DFT results

Y4TiN4 (space group #87)
functional: r²SCAN
formation energy from the elements: -1.63 eV/atom